aqueous [WOF₄(H₂O)] + H⁺ + e⁻ ⇌ [WF₄(OH)(H₂O)] was studied in PBE0-D3(BJ)/SMD//B3LYP-D4 with no outer waters (remark: the same calculation in ωB97M-V/SMD missed its lab check; the method's mean absolute error on like measurements is 0.38 V), where its standard electrode potential vs SHE equals -0.58 V.
the cathodic half-reaction [Cu(C₃H₅O₃)(H₂O)₄]⁺ + e⁻ → [Cu(C₃H₅O₃)(H₂O)₂] + 2 H₂O in aqueous medium (ligand, in any protonation state: L-lactate) was studied in ωB97M-V/SMD//B3LYP-D4 with 12 explicit outer waters (remark: the method's mean absolute error on like measurements is 0.19 V), where its standard electrode potential vs SHE equals 0.19 V.
the aqueous half-reaction [Cu(C₇H₄O₃)(H₂O)₄] + e⁻ ⇌ [Cu(C₇H₅O₃)(OH)]⁻ + 3 H₂O (ligand, in any protonation state: salicylate) was studied in ωB97M-V/C-PCM//B3LYP-D4 with no outer waters and a literature proton hydration energy (remark: the same calculation in ωB97M-V/SMD missed its lab check), where its standard electrode potential vs SHE equals 0.34 V.
the aqueous half-reaction [WO2Cl2(OH)2]²⁻ + H⁺ + e⁻ ⇌ [WOCl2(OH)3]²⁻ was studied in ωB97M-V/C-PCM//B3LYP-D4 with no outer waters (remark: the same calculation in ωB97M-V/SMD missed its lab check), where its standard electrode potential vs SHE equals -0.54 V.